Simulation summary

beta-Si3N4, As(N), N(6h) site, q = 0, As relaxed off-center; HSE06 (remark: its small supercell probably lowers the symmetry); shortest As–Si distance among the neighbors of As and of its initial site: 2.17 Å; As–Si stretching force constant for the nearest Si among the neighbors of As and of its initial site: 17.2 eV/Å²; As–Si distance for the 2nd to 3rd nearest Si atoms among the neighbors of As and of its initial site: 2.19 Å; longitudinal force constant between As and each of the 2nd to 3rd nearest Si atoms neighboring it or its starting site: 15.9 eV/Å²
wet-etch step in which aqueous H2O2 breaks the Si-O bond of the SiO2 cluster model Si(OH)2F-OSi(OH)3 while keeping its own O-O bond, extra explicit waters: 3, etchant: 1 M, mechanism: associative; LC-ωPBE-D3(BJ)/SMD//B3LYP-D4 (remark: this method missed its lab check); largest free energy barrier at 25 °C measured from the reactants or any preceding minimum: 82.4 kJ mol⁻¹; log10 of the reaction rate per bond in 1/s from the Eyring equation at 25 °C with 1 M etchant: -1.6
gaseous MoEtCl3, name: trichloro(ethyl)molybdenum; ωB97X-D3(BJ); ZPVE: 1.863 eV
CH3CCH2(a) → CH3CCH(a) + H(a) on the Si-terminated (111) face of TiSi2, Strukturbericht C54; optB88-vdW//rev-vdW-DF2 (remark: the same calculation in rev-vdW-DF2 missed its lab check); forward barrier E_a,fwd, referenced to the adsorbed reactant: 0.65 eV
copper (110) surface, bare before adsorption, with 1.4 × 10¹⁴ F atoms/cm² adsorbed, reaction 1/2 F2(g) → F(surface), simulation cell with a 0.72 nm² cross-section parallel to the surface; RPBE//r2SCAN+rVV10 (remark: r2SCAN+rVV10 missed its lab check); mean differential reaction energy over the range from zero to this coverage: -2.88 eV
CoAs2 (Pnnm), r2SCAN-optimized geometry with lattice parameters c < a < b; r2SCAN + Boltzmann transport with a constant relaxation time (remark: this method missed its lab check on Hall coefficients for a constant mean free path; a component's sign depends on the scattering that is assumed; so anisotropic that a polycrystal's value can lie far from the mean); ordinary low-field Hall coefficient R_H for B ∥ a at 295 K (negative for electrons): -1.95 ×10⁻¹⁰ m³/C; low-field Hall coefficient R_0 for H ∥ b at T = 295 K: -1.92 ×10⁻¹⁰ m³/C; ordinary Hall coefficient R_0 in the low-field limit (T = 295 K, H ∥ c, negative for electrons): -4.07 ×10⁻¹⁰ m³/C; direction-averaged initial slope dρ_H/dB of the ordinary Hall resistivity at 295 K (negative if electron-like): -2.65 ×10⁻¹⁰ m³/C
CH3CH2CH_ads → CH3CH2C_ads + H_ads step on the Ru/Si-terminated surface of CsCl-type RuSi(110); harmonic transition-state theory on RPBE//rev-vdW-DF2; log10 of the forward rate coefficient in s⁻¹ at 200 °C: 11.0; log10 of the forward rate coefficient in s⁻¹ at 300 °C: 11.3; log10 of the forward rate coefficient in s⁻¹ at 400 °C: 11.6; 300 °C reverse rate constant per site at unit coverages, log10(k/s⁻¹): 9.9
Zr2Si (I4/mcm), off-stoichiometric, +0.2 at.% Zr; RPBE + dilute-defect thermodynamics (remark: the same calculation in r2SCAN missed its lab check on diffusion in compounds; a lower path may exist); effective E_a of diffusion by the Si vacancy mechanism at 300 °C, basal plane, sum of formation and migration energies: 5.53 eV; Arrhenius activation energy of D_⊥c for the Si antisite-vacancy pair at 300 °C, including defect formation and migration: 11.29 eV; Arrhenius activation energy of D_⊥c for the Zr antisite-vacancy pair at 300 °C, including defect formation and migration: 4.84 eV; in-plane (⟂ c) effective diffusion activation energy at 300 °C, divacancy mechanism, including formation and migration terms: 5.73 eV; basal-plane apparent activation energy for diffusion by the Si interstitial mechanism at 300 °C, formation plus migration: 7.11 eV; basal-plane apparent activation energy for diffusion by the Zr interstitial mechanism at 300 °C, formation plus migration: 5.26 eV
wurtzite GaN (P6_3mc), As–vacancy pair moving on the N sublattice, path: the lowest for long-range travel, charge +1; PBEsol (remark: a rival form or path lies close; not checked against measurements); activation volume for migration (positive when the barrier increases with pressure): 4.2 Å^3; ∂E_m/∂ε_biax in the (001) plane, tensile strain positive: -79 meV/%; lowest (signed) strain coefficient of the migration energy among orientations, under uniaxial tension along [100]: -81 meV/%; maximum strain derivative of the migration barrier over orientations, uniaxial stress along [100] (tensile strain positive): 65 meV/%
gas-phase dissociative electron attachment e⁻ + Pd(allyl)(NH2) → Pd(NH2) + allyl⁻; B2GP-PLYP-D3(BJ)//ωB97X-D3(BJ) (remark: not checked against measurements); 0 K thermochemical limit for the reaction: 2.62 eV
amorphous form of InGaZnO4, O atom (of those within 4 Å) whose 1s level changes most at an O vacancy holding one H (charge -1; with two electrons trapped on metals); HSE06 ΔSCF on r2SCAN geometries (remark: not checked against measurements; a learned potential made the glass; without the cell's charged background, about 0.2 eV higher per unit of positive charge; some sites may ionize in a larger cell; some sites aren't minima in HSE06; some sites include a lasting rearrangement of the glass; most sites are probably less stable than at charge +1); O 1s core-level shift (CLS) averaged over 47 sites and referenced to the mean O binding energy in the defect-free film: -0.47 eV; O 1s core-level shift (CLS) from the mean O 1s BE of the defect-free film, minimum across 47 sites: -1.33 eV; O 1s chemical shift with respect to the average O 1s binding energy in the defect-free film, highest of 47 sites: 0.93 eV; chemical shift of the O 1s binding energy with respect to its average in the defect-free film, averaged over the 4 O atoms bound to 2 Ga and 1 Zn: -0.20 eV; chemical shift of the O 1s binding energy with respect to its average in the defect-free film, averaged over the 4 O atoms bound to 1 Ga and 2 Zn: -0.76 eV; chemical shift of the O 1s binding energy with respect to its average in the defect-free film, averaged over the 8 O atoms bound to 2 In and 1 Ga: -0.29 eV
GaAs (F-43m), silicon replacing arsenic at the intrinsic stacking fault on the (111) plane, net charge -1, measured from its energy in the bulk on whichever side of the polar fault is lower in energy; PBEsol on rescaled r2SCAN geometries (VASP) (remark: not checked against measurements; uncertain by about 0.005 eV from the potential step across the fault); site energy at 0.4 Å from the fault center toward the anion face (hexagonal stacking): 0.025 eV; site energy ΔE in a hexagonal (h) stacking environment, 2.9 Å from the centre of the planar defect towards the cation-terminated face: 0.017 eV; relative defect energy ΔE at a cubic (k) site 3.7 Å from the fault mid-plane towards the anion-polar face: 0.008 eV